compound	symmetry	system	functional	result
monoclinic ordered PtS0.5Te1.5	C2/m	2D sheet, layer number N = 1	r2SCAN+D3(BJ)	cleavage energy E_cl 0.35 J/m^2
Sc2Se3	Fddd	(010) surface, 8.0 Å film	DFT-r2SCAN	ionization potential 5.53 eV
Hf5Si3	P63/mcm	Al substituting for Hf (8-fold site), 1 in 20	DFT-r2SCAN	substitution energy E_sub 1.19 eV
monoclinic Cd3Al2GaAs3Se3	Cm	-	PET-OMat-S (machine-learned potential)	formation energy -0.50 eV/atom